rev-vdW-DF2 predicts that subsurface interstitial F under the Si-terminated ZrSi2(021) surface (axes c < a < b, the most weakly bound atom of an adsorbed layer of 9.8 F atoms/nm² (6 per cell), with the others left on the surface, most stable site up to 2.58 Å deep) (remark: this method missed its lab check on pure metals; metastable, as a structure with a displaced host atom lies lower) has an energy relative to F on the surface of 2.76 eV. RPBE on rescaled rev-vdW-DF2 geometries gives interstitial F in the subsurface of Sc-terminated ScSi(010) (axes c < a < b, the most weakly bound atom of an adsorbed layer of 5.2 F atoms/nm² (3 per cell), with the others left on the surface, most stable site 2.15 to 4.3 Å deep) (remark: the same calculation in rev-vdW-DF2 missed its lab check on pure metals) an energy relative to F on the surface of 1.56 eV. rev-vdW-DF2 predicts that TiSi2(131) (C54 structure) with mixed Si/Ti termination and subsurface interstitial F (axes a < b < c, the most weakly bound atom of an adsorbed layer of 9.5 F atoms/nm² (7 per cell), with the others left on the surface, most stable site up to 2.15 Å deep) (remark: this method missed its lab check on pure metals; metastable, as a structure with a displaced host atom lies over 1 eV lower; reference state: metastable, as a structure with a displaced host atom lies lower) has an energy relative to F on the surface of 3.06 eV. r2SCAN+rVV10 on rescaled rev-vdW-DF2 geometries predicts that Ni-terminated δ-Ni2Si(100) with subsurface interstitial F (axes b < a < c, the most weakly bound atom of an adsorbed layer of 5.7 F atoms/nm² (3 per cell), with the others left on the surface, most stable site 2.15 to 4.3 Å deep) (remark: the same calculation in rev-vdW-DF2 missed its lab check on pure metals; metastable, as a structure with a displaced host atom lies over 1 eV lower) has an energy relative to F on the surface of 4.58 eV. RPBE on rescaled rev-vdW-DF2 geometries predicts that F in a subsurface interstitial site of stepped Rh(211) (the most weakly bound atom of an adsorbed layer of 5.6 F atoms/nm² (4 per cell), with the others left on the surface, most stable site up to 2.15 Å deep) (remark: the same calculation in rev-vdW-DF2 missed its lab check on pure metals; metastable, as a structure with a displaced host atom lies lower) has an energy relative to F on the surface of 4.30 eV. BEEF-vdW on rescaled rev-vdW-DF2 geometries gives F at a subsurface interstitial site of Mo(100) (the most weakly bound atom of an adsorbed layer of 10.1 F atoms/nm² (8 per cell), with the others left on the surface, most stable site up to 2.15 Å deep) (remark: the same calculation in rev-vdW-DF2 missed its lab check on pure metals) an energy relative to F on the surface of 4.24 eV.